DFT results

compound & space group & system & method & remark & result \\
\hline
thermal ALD of NiSi on Ni/Si-terminated NiSi(111) from Ni(Me-amd)2, then SiCl4, then H2 & - & doses: 10 Pa for 2 s then 100 Pa for 10 s then 100 Pa for 10 s, with 5 s purges, Me-amd: N,N'-dimethylacetamidinate & a mean-field microkinetic model on RPBE//rev-vdW-DF2 (worse than guessing on published processes) & this model missed its lab check; growth from the precursor alone may be false; the precursor already loosens a ligand as it lands; the model has no sink for the precursor's carbon, so any that stays limits growth; no growth of NiSi, with solid Si3N4 favoured; that may be false, as this functional puts deposition too far uphill; not yet steady & net Ni atom uptake per ALD cycle at 100 °C 0.012 atoms/nm²; net Si atom uptake per ALD cycle at 100 °C 0.00 atoms/nm² \\
AlSc & Pm-3m & Al(i), Al-Al dumbbell on the Al site, approximately along ⟨-111⟩ & PBEsol + dilute-defect thermodynamics with r2SCAN vibrations & not checked against measurements & log10 of the equilibrium defect site fraction (per lattice site) at 400 °C, on-stoichiometry -21.5; log₁₀ of the thermal-equilibrium defect concentration per lattice site at 400 °C for an 0.2 at.% Al excess -19.7; log₁₀ of the thermal-equilibrium defect concentration per lattice site at 400 °C for an 0.2 at.% Sc excess -23.2 \\